DFT results

r2SCAN + dilute-defect thermodynamics with r2SCAN vibrations predicts that Ru on the Si site in orthorhombic Ru₂Si (Pnma, No. 62) (remark: not checked against measurements) has a lg c_d at thermal equilibrium, 400 °C, stoichiometric material, c_d per lattice site of -7.5, a log₁₀ of the thermal-equilibrium defect concentration per lattice site at 400 °C for an 0.2 at.% Ru excess of -2.7 and a log₁₀ of the thermal-equilibrium defect concentration per lattice site at 400 °C for an 0.2 at.% Si excess of -12.3.
r²SCAN predicts that wurtzite Al₀.₆₇Sc₀.₃₃N containing 8.33 at.% boron relative to total cations ((0001) film, -2% epitaxial strain, one Al₂₈Sc₁₆B₄N₄₈ SQS supercell) (remark: the same calculation in HSE06 missed its lab check) has a calculated bandgap (counting any defect levels) of 2.9 eV.
rev-vdW-DF2 gives Ir on Pt's site beside a vacancy of Se in free-standing monolayer 1T-PtSe2 (remark: such values missed their lab check) a (1+/0) thermodynamic transition level above the valence band edge of -0.01 eV, a (1+/0) thermodynamic transition level below the conduction band edge of 1.31 eV, a Fermi-level position of the +1/0 charge-state transition, with the vacuum level as zero of -5.87 eV, a (0/1−) thermodynamic transition level above the valence band edge of 0.84 eV, a (0/1−) thermodynamic transition level below the conduction band edge of 0.47 eV and a Fermi-level position of the 0/-1 charge-state transition, with the vacuum level as zero of -5.02 eV.
r2SCAN ΔSCF gives S incorporated on the N sublattice in beta-Si₃N₄ (charge -3, on the N site with 3 Si at 1.73 to 1.74 Å, atom: S with 2 Si at 2.20 to 2.27 Å and 4 N at 2.64 to 2.81 Å, part of the defect) (remark: such values missed their lab check, which had only other elements) a S 2p core-level binding energy shift relative to substitutional S on the N site in charge state +1 of -4.93 eV, an initial-state contribution to the S 2p core-level shift relative to substitutional S on the N site in charge state +1 of -4.40 eV and a final-state contribution to the S 2p core-level shift relative to S on the N site in charge state +1 of -0.53 eV.